Computed values

Task: estimate the PBEsol on rescaled r²SCAN geometries result for a freestanding [2$\bar{1}$$\bar{1}$0]-oriented nanowire, 0.43 nm in diameter, of hexagonal Al$_{3}$Ir (#194) (Al$_{3}$Ir per period, 4 atoms in total) (remark: not checked against measurements; run without spin, though it may be magnetic).
Answer: excess energy with respect to bulk at 0 K 1.760 eV atom⁻¹ and surface excess energy based on nominal area at 0 K 1.97 J m-2

Q: What does r²SCAN+rVV10 give for one Xe atom in a-GeSe$_{2}$ (at one supercell's bottleneck, with a closest Xe–Se contact of 3.16 Å and its centre 2.5 Å from the nearest atom of the empty host) (remark: a learned potential made the glass; the top is approximate, as no saddle converged)?
A: The length of the diffusive jump over the energy barrier is 5.7 angstrom, the max. net displacement of a matrix atom in the diffusion jump is 1.3 angstrom, the single-hop migration barrier from the shallower site (coarser settings) is 0.47 eV and the energy barrier for that single jump from its lower-energy side at coarser settings is 1.55 eV.

Q: What does LAK on r²SCAN geometries give for an O atom (of a hydroxyl; neighbours Zn at 2.07 Å (which has 5 O), Zn at 2.07 Å (5 O), Zn at 2.11 Å (4 O); H at 0.969 Å; 0.97 Å from the defect) at interstitial H (charge -1; as a hydroxyl; nearest metals Zn at 2.4 Å, Zn at 2.5 Å, Zn at 2.6 Å, Zn at 2.6 Å and Zn at 2.8 Å) in amorphous ternary oxide containing gallium and zinc in a mole ratio of 1 to 5 (remark: such values missed their lab check; a learned potential made the glass; it may ionize in a larger cell; metals trap two of the electrons, and in HSE06 such forms are almost never as stable as charge +1; includes a lasting rearrangement of the glass)?
A: The ¹⁷O NMR quadrupolar coupling parameter C_Q is -6.41 MHz and the electric field gradient asymmetry parameter is 0.33.

Task: estimate the HSE06 on r²SCAN geometries result for an O atom (bonded to 4 Zn; 3.68 Å from the defect) at interstitial H (charge +1; as a hydroxyl; nearest metals Zn at 2.4 Å, In at 2.5 Å, Zn at 2.5 Å, In at 2.6 Å and Zn at 3.0 Å) in amorphous ternary oxide containing indium and zinc in a mole ratio of 1 to 3 (remark: such values missed their lab check; a learned potential made the glass; the sign means little, as η is near 1).
Answer: ¹⁷O NMR quadrupolar coupling parameter C_Q -1.18 MHz

Q: What does PBE0-D3(BJ) on r²SCAN+rVV10 geometries give for one H2 molecule in a-Na$_{2}$Si$_{2}$O$_{5}$ (most favorable site in one cell, center to nearest glass atom 2.57 Å before insertion, shortest contact after insertion 2.51 Å for H–Na) (remark: not checked against measurements; a learned potential made the glass)?
A: The energy of solution from the gas phase (negative if energetically favourable) is -0.22 eV.

Q: What does transition-state theory with Eckart tunneling on r²SCAN-D4//ωB97X-D3(BJ) give for the gas-phase abstraction pathway from Ti(CH$_{3}$)Cl$_{3}$ + OH to Ti(CH$_{2}$)Cl$_{3}$ + H$_{2}$O (remark: not checked against measurements)?
A: The log10 of the high-pressure-limit rate constant (cm³ molecule⁻¹ s⁻¹) at 100 °C is -9.6, the log10 of the high-pressure-limit rate constant (cm³ molecule⁻¹ s⁻¹) at 200 °C is -10.0, the log10 of the high-pressure-limit rate constant (cm³ molecule⁻¹ s⁻¹) at 300 °C is -10.3 and the log10 of the high-pressure-limit rate constant (cm³ molecule⁻¹ s⁻¹) at 400 °C is -10.6.

Q: What does HSE06 hybrid DFT give for Si_ad on free-standing ML MoSi$_{2}$N$_{4}$ (remark: such values missed their lab check)?
A: The (0/+) level relative to the valence band maximum is 0.77 eV, the (0/+) level's depth below the conduction band minimum is 1.52 eV, the position of the +1/0 defect transition level relative to E$_{vac}$ is -5.03 eV, the (-/0) level relative to the valence band maximum is 2.38 eV, the (-/0) level's depth below the conduction band minimum is -0.10 eV and the position of the 0/-1 defect transition level relative to E$_{vac}$ is -3.41 eV.

Task: estimate the r²SCAN+rVV10 result for one Cd atom on free-standing monolayer 1H-WSe2 with a vacancy of one W and all its six Se neighbours (where it lands, in a periodic sheet of 74 atoms).
Answer: ε$_{HOMO}$ relative to E$_{vac}$ on the atom's side -5.26 eV and energy of the lowest unoccupied state referenced to the atom-side vacuum level -5.06 eV